First-principles data

MgIrGe (P4/nmm) / PBEsol / energy of formation -0.43 eV per atom
FrMnBr<sub>3</sub> (#194) / MS1 (remark: not the ground state; doubtful: it includes the strain energy of another functional's geometry) / energy of formation -1.46 eV per atom
Sr<sub>2</sub>CaAu<sub>2</sub> (#127) / HSE06 (remark: doubtful: it includes the strain energy of another functional's geometry) / energy of formation -0.60 eV per atom
Cd<sub>3</sub>Zn<sub>4</sub>SSe<sub>6</sub> (#8) / PBEsol / energy of formation -0.63 eV per atom
Co7Ni2 (P-31m) / PET-OMat-S (machine-learned potential) / energy of formation 0.01 eV per atom
Ni<sub>5</sub>Pd<sub>3</sub>Au<sub>6</sub>Al<sub>2</sub> (#5) / r2SCAN / energy of formation -0.19 eV per atom
Ba3ZnHgP4 (Cm) / r2SCAN / energy of formation -0.93 eV per atom
La<sub>4</sub>Co<sub>2</sub>Sn<sub>5</sub> (#12) / PET-OMat-S (machine-learned potential) / energy of formation -0.63 eV per atom
Ti<sub>3</sub>PN (#63) / PBEsol / energy of formation -1.56 eV per atom
WPt<sub>5</sub> (#155) / HSE06 (remark: doubtful: it includes the strain energy of another functional's geometry) / energy of formation -0.20 eV per atom
Ag2SnSSe2 (Cmc21) / rMS-RPBEl (remark: doubtful: it includes the strain energy of another functional's geometry) / energy of formation -0.14 eV per atom
Mg<sub>2</sub>ScZn (#99) / LDA (remark: doubtful: it includes the strain energy of another functional's geometry) / energy of formation -0.13 eV per atom
Ru<sub>2</sub>Co<sub>2</sub>NiAl<sub>5</sub> (#166) / LDA (remark: doubtful: it includes the strain energy of another functional's geometry) / energy of formation -0.69 eV per atom
ordered CsFe<sub>2</sub>Sb<sub>1.5</sub>P<sub>0.5</sub> (#38) / PET-OMat-S (machine-learned potential) / energy of formation -0.11 eV per atom
AuAl<sub>8</sub> (#139) / HSE06 (remark: doubtful: it includes the strain energy of another functional's geometry) / energy of formation -0.07 eV per atom
Zn2GeSe4 (I-42d) / PBEsol / energy of formation -0.37 eV per atom
BeSe<sub>2</sub> (#205) / HSE06 / energy of formation -0.35 eV per atom
Mg<sub>4</sub>AuZn<sub>3</sub> (#166) / HSE06 (remark: doubtful: it includes the strain energy of another functional's geometry) / energy of formation -0.20 eV per atom
HfZrS2Te2 (P2/m) / MS0 (remark: doubtful: it includes the strain energy of another functional's geometry) / energy of formation -1.25 eV per atom
Hg5S2Te3 (I-4m2) / PBEsol / energy of formation -0.14 eV per atom
Fe6Ga (R-3m) / LDA (remark: doubtful: it includes the strain energy of another functional's geometry) / energy of formation -0.02 eV per atom
Pd<sub>9</sub>ZnBi<sub>2</sub> (#123) / PET-MAD-S 1.6 (machine-learned potential) / energy of formation -0.29 eV per atom
Mg<sub>3</sub>Pd<sub>5</sub>AuZn<sub>3</sub> (#44) / HSE06 / energy of formation -0.74 eV per atom
La3Ni3Ge2 (Cmcm) / r2SCAN / energy of formation -0.57 eV per atom
SrPdP (#38) / r2SCAN / energy of formation -1.12 eV per atom
InNbO<sub>3</sub> (#148), nanosheet, 1-layer-thick film / HSE06 (remark: doubtful: it includes the strain energy of another functional's geometry) / energy of formation -2.15 eV per atom
BaIn4Ge2 (P42/mnm) / r2SCAN / energy of formation -0.23 eV per atom
ordered Hf<sub>0.5</sub>Zr<sub>1.5</sub>N (#38) / LDA (remark: doubtful: it includes the strain energy of another functional's geometry) / energy of formation -1.67 eV per atom
La<sub>2</sub>Co<sub>3</sub>RhPt<sub>6</sub> (#12) / HSE06 (remark: not the ground state; doubtful: the cell isn't fully relaxed) / energy of formation -0.81 eV per atom
TiSnSi<sub>2</sub>O<sub>8</sub> (#47) / LDA (remark: doubtful: it includes the strain energy of another functional's geometry) / energy of formation -2.71 eV per atom
Cu4Ge2Se5S (P1) / PBEsol / energy of formation -0.24 eV per atom
ordered BiSbSe<sub>0.5</sub>S<sub>0.5</sub>Te<sub>2</sub>, nanosheet / PET-MAD-S 1.6+D3(BJ) (machine-learned potential) / energy of formation -0.23 eV per atom